Simulation summary

crystal, space group, system, method, remark, result, observed
Ge₄S₅Se₃, "P3m1, #156", -, PBE+D3(BJ), -, a 3.475 angstrom; c-axis length 23.33 angstrom; ρ_calc 4.679 g/cc; mean nearest-neighbor separation 2.469 angstrom; shortest bond length from Se to its first coordination sphere 2.530 angstrom; longest Se–X distance (X = first-shell neighbor) 2.538 angstrom, -
Pd₃In₂PCl, "R3m, #160", under 5 GPa pressure, PBEsol, -, a 5.600 angstrom; c-axis length 13.64 angstrom; ρ_calc 8.272 g/cc; mean nearest-neighbor separation 2.425 angstrom; shortest bond length from Pd to its first coordination sphere 2.260 angstrom; longest Pd–X distance (X = first-shell neighbor) 2.818 angstrom, -
Mn₂PtGa, "Pmmm, #47", "ε_[010] = -2%, uniaxial", PBEsol, -, a 2.764 angstrom; b lattice parameter 3.680 angstrom; c-axis length 5.299 angstrom; ρ_calc 11.54 g/cc; mean nearest-neighbor separation 2.640 angstrom; shortest bond length from Mn to its first coordination sphere 2.631 angstrom, -
NbWAsP₃, "Cm, #8", under 8 GPa pressure, PBEsol, -, a 8.696 angstrom; b lattice parameter 3.158 angstrom; c-axis length 7.462 angstrom; ρ_calc 8.266 g/cc; mean nearest-neighbor separation 2.407 angstrom; shortest bond length from W to its first coordination sphere 2.447 angstrom, -
TaW₂O₈, "Amm2, #38", -, PBEsol, -, a 3.804 angstrom; b lattice parameter 6.547 angstrom; c-axis length 10.26 angstrom; ρ_calc 8.792 g/cc; mean nearest-neighbor separation 1.912 angstrom; longest O–X distance (X = first-shell neighbor) 2.091 angstrom, -
PbCaTi₂O₆, "P4/mmm, #123", under 8 GPa pressure, PBEsol, -, a 3.835 angstrom; c-axis length 7.677 angstrom; ρ_calc 6.457 g/cc; mean nearest-neighbor separation 2.064 angstrom; Pb-site bond length averaged over the 12 nearest neighbours 2.753 angstrom, -
HfZr₂VN₄, "Pmm2, #25", "spin-polarized, FM", PBE, -, a 3.180 angstrom; b lattice parameter 4.515 angstrom; c-axis length 6.330 angstrom; ρ_calc 8.549 g/cc; mean nearest-neighbor separation 2.210 angstrom, -
phenacite-type germanium(IV) nitride, -, -0.5% (0001) biaxial strain, PBE, -, a 8.116 angstrom; c-axis length 3.131 angstrom; ρ_calc 5.093 g/cc; mean nearest-neighbor separation 1.856 angstrom; shortest bond length from N to its first coordination sphere 1.852 angstrom; longest N–X distance (X = first-shell neighbor) 1.865 angstrom, "unstrained Ge3N4 (hexagonal): density 5.25 g/cm³ (powder, 298 K); unstrained Ge3N4 (β, P63/m): a = 8.038, c = 3.074 Å"
InGa₆As₂Sb₅, "R3m, #160", -, PBEsol, -, a 4.276 angstrom; c-axis length 73.52 angstrom; ρ_calc 5.528 g/cc; mean nearest-neighbor separation 2.585 angstrom, -
Pt₂Se₃Te, "P3m1, #156", -1.6% (0001) biaxial strain, rev-vdW-DF2, -, a 3.606 angstrom; c-axis length 11.50 angstrom; ρ_calc 9.676 g/cc; mean nearest-neighbor separation 2.602 angstrom; shortest bond length from Te to its first coordination sphere 2.700 angstrom; longest Te–X distance (X = first-shell neighbor) 2.700 angstrom, -
InZn₄VO₇, "P6₃/mmc, #194", -, PBE+U, -, a 3.340 angstrom; c-axis length 33.72 angstrom, -
WMoO6, Imma, +1.5% biaxial strain in the (001) plane, r2SCAN, -, a 7.599 angstrom; b lattice parameter 7.599 angstrom; c-axis length 7.927 angstrom; ρ_calc 5.452 g/cc; mean nearest-neighbor separation 1.826 angstrom; shortest bond length from W to its first coordination sphere 1.745 angstrom, -
WMo3Se8, P-6m2, +1% biaxial strain in the (0001) plane, rev-vdW-DF2, -, a 3.336 angstrom; c-axis length 25.96 angstrom; ρ_calc 7.327 g/cc; mean nearest-neighbor separation 2.548 angstrom; shortest bond length from Mo to its first coordination sphere 2.546 angstrom; longest Mo–X distance (X = first-shell neighbor) 2.546 angstrom, -
MoWO5, I4mm, at 20 GPa, PBE, -, a 5.279 angstrom; c-axis length 6.896 angstrom; ρ_calc 6.218 g/cc; mean nearest-neighbor separation 1.838 angstrom; shortest bond length from O to its first coordination sphere 1.800 angstrom; longest O–X distance (X = first-shell neighbor) 1.870 angstrom, -
CuCrHfSe₄, "P2/m, #10", -, PBEsol, -, a 6.230 angstrom; b lattice parameter 3.674 angstrom; c-axis length 11.91 angstrom; ρ_calc 7.428 g/cc; mean nearest-neighbor separation 2.533 angstrom; β (conventional cell) 90.24 deg, -
Cu₂CoNi₉O₁₆, "P4̄m2, #115", -, PBE+U, -, a 5.853 angstrom; c-axis length 8.274 angstrom, -
CsMg2V3O10, P4/mmm, -, PBE+U, -, a 3.743 angstrom; c-axis length 14.65 angstrom, -
NbMoO4, Cmmm, at 2 GPa, PBE, -, a 6.976 angstrom; b lattice parameter 7.013 angstrom; c-axis length 2.817 angstrom; ρ_calc 6.094 g/cc; mean nearest-neighbor separation 2.002 angstrom; Mo-site bond length averaged over the 6 nearest neighbours 2.026 angstrom, -
Sn₂Si₃C₅, "Cm, #8", -, PBE, -, a 10.88 angstrom; b lattice parameter 3.284 angstrom; c-axis length 8.099 angstrom; ρ_calc 5.019 g/cc; mean nearest-neighbor separation 1.953 angstrom; β (conventional cell) 119.2 deg, -
NaNCO, "R3m, #160", "ε_[0001] = +1.6%, uniaxial", PBE, -, a 3.662 angstrom; c-axis length 15.43 angstrom; ρ_calc 1.807 g/cc; mean nearest-neighbor separation 1.524 angstrom; shortest bond length from N to its first coordination sphere 1.195 angstrom; longest N–X distance (X = first-shell neighbor) 1.195 angstrom, "unstrained NaNCO (F5_1 type, R3m): density 1.937 g/cm³; unstrained NaNCO (R3m): a = 3.576, c = 15.1 Å"
VMn2Si12, C2/c, -, PBE, -, a 14.61 angstrom; b lattice parameter 5.835 angstrom; c-axis length 10.34 angstrom; β (conventional cell) 106.7 deg, -
CaZn2Cu3, Cmmm, -1.5% uniaxial strain along [100], r2SCAN, -, a 5.146 angstrom; b lattice parameter 8.861 angstrom; c-axis length 4.100 angstrom; ρ_calc 6.422 g/cc; mean nearest-neighbor separation 2.593 angstrom; shortest bond length from Ca to its first coordination sphere 2.952 angstrom, -
Sr₂HfTiO₆, "I4/m, #87", -1.5% (001) biaxial strain, PBEsol, -, a 5.516 angstrom; c-axis length 8.121 angstrom; ρ_calc 6.687 g/cc; mean nearest-neighbor separation 2.083 angstrom; shortest bond length from O to its first coordination sphere 1.934 angstrom; longest O–X distance (X = first-shell neighbor) 2.071 angstrom, -
BN, P-6m2, +1% biaxial strain in the (0001) plane, rev-vdW-DF2, -, a 2.537 angstrom; c-axis length 6.520 angstrom; ρ_calc 2.267 g/cc; mean nearest-neighbor separation 1.465 angstrom; shortest bond length from B to its first coordination sphere 1.465 angstrom; longest B–X distance (X = first-shell neighbor) 1.465 angstrom, "unstrained BN (phase not stated): density 2.25 g/cm³ (300 K); unstrained BN (α-BN, graphite type, P-6m2): a = 2.504, c = 6.674 Å"
Hf₂S₃Se, "P3m1, #156", -1.5% (0001) biaxial strain, PBE+D3(BJ), -, a 3.578 angstrom; c-axis length 11.73 angstrom; ρ_calc 6.797 g/cc; mean nearest-neighbor separation 2.551 angstrom; shortest bond length from S to its first coordination sphere 2.522 angstrom; longest S–X distance (X = first-shell neighbor) 2.537 angstrom, -
hafnium zirconate, "P4̄m2, #115", -2% (001) biaxial strain, PBEsol, -, a 3.498 angstrom; c-axis length 5.204 angstrom; ρ_calc 8.704 g/cc; mean nearest-neighbor separation 2.047 angstrom; shortest bond length from Zr to its first coordination sphere 2.053 angstrom; longest Zr–X distance (X = first-shell neighbor) 2.053 angstrom, -
TiNbCo₄Al₂, "Pmm2, #25", -, PBEsol, -, a 3.648 angstrom; b lattice parameter 3.842 angstrom; c-axis length 7.152 angstrom; ρ_calc 7.131 g/cc; mean nearest-neighbor separation 2.471 angstrom; shortest bond length from Ti to its first coordination sphere 2.381 angstrom, -
Rb₃NaMg₄F₁₂, "Im3̄m, #229", +1.5% (111) biaxial strain, PBE, -, a 8.232 angstrom; ρ_calc 3.600 g/cc; mean nearest-neighbor separation 2.221 angstrom; shortest bond length from Na to its first coordination sphere 2.838 angstrom; longest Na–X distance (X = first-shell neighbor) 2.902 angstrom; lattice strain Δd/d0 of the (111) planes -0.925 %, -
Au₃Bi₂, "P3̄m1, #164", -, PBE, doubtful, a 4.572 angstrom; c-axis length 6.949 angstrom, -
WGa₂B₂, "Imm2, #44", -2.4% (100) biaxial strain, PBE, -, a 3.294 angstrom; b lattice parameter 6.940 angstrom; c-axis length 5.449 angstrom; ρ_calc 9.197 g/cc; mean nearest-neighbor separation 2.040 angstrom; shortest bond length from B to its first coordination sphere 1.700 angstrom, -
MoAg, "Cmmm, #65", -, PBEsol, -, a 3.721 angstrom; b lattice parameter 3.743 angstrom; c-axis length 4.503 angstrom; ρ_calc 10.79 g/cc; mean nearest-neighbor separation 2.639 angstrom; shortest bond length from Ag to its first coordination sphere 2.639 angstrom, -
Cs4LiFeBr8, P4/mmm, +1.5% biaxial strain in the (001) plane, PBEsol, -, a 8.092 angstrom; c-axis length 9.263 angstrom; ρ_calc 3.377 g/cc; mean nearest-neighbor separation 2.786 angstrom; shortest bond length from Fe to its first coordination sphere 2.342 angstrom; longest Fe–X distance (X = first-shell neighbor) 2.342 angstrom, -